Computed values

Within PBE, cubic Laves phase Os2Pr is found to have an incompressibility of 192 GPa.
MnCoLi2O4 (space group Imma) was studied in r2SCAN+U, where its enthalpy of formation equals -1.89 eV per atom.
CoK2H5 (space group I4mm) was studied in r2SCAN, where its net spin moment equals 0.00 Bohr magnetons per atom.
Within r2SCAN, CuRbCl2F (space group C2/c) is found to have a net spin moment of 0.00 Bohr magnetons per atom.
Ti6HCl12 (space group R-3) was studied in r2SCAN+rVV10 (remark: the magnetic order is undecided), where its maximum local moment m_max equals 0.34 μB and its J_s equals 0.03 T.
NbScAs2 (space group P6_3/mmc) (spin-unpolarized) was studied in r2SCAN, where its ρ equals 6.31 g/cm^3, its cohesive energy of the solid equals 5.11 eV per atom and its N(E_F) equals 0.08 per eV per atom.
Within r2SCAN+rVV10, V2CdO5Cl2 (space group P2_1/m) is found to have a ρ of 3.80 g/cm^3, a cohesive energy of the solid of 4.95 eV per atom and a N(E_F) of 0.08 per eV per atom.
Within r2SCAN+rVV10, SnMnTl2Te4 (space group I-42m) is found to have an enthalpy of formation of -0.39 eV per atom.
Rb2C3O6 (space group P2/m) was studied in r2SCAN, where its theoretical direct band gap equals 3.57 eV.
Within r2SCAN+U+rVV10, RuMnLiCl6 (space group P312) is found to have a ρ of 3.23 g/cm^3.
CdTlICl2 (space group Pnma) was studied in r2SCAN, where its shear modulus μ equals 9 GPa and its E equals 23 GPa.
CrSeCl (space group Pmmn) (transition: Curie) was studied in r2SCAN+rVV10 fit to orders, where its Weiss constant from a fit to ordered spin states equals 305 K, its width of the magnon spectrum from mapping the energies of magnetic orders onto a spin model equals 80 meV and its magnon stiffness by total-energy mapping analysis equals 43 meV Å².